S3O4Br6 (C2) by r2SCAN+D4 -> net magnetic moment 0.0 μB per atom
Ba₂SrV₂O₈ (R3m) by r2SCAN+rVV10 -> bulk modulus 87 GPa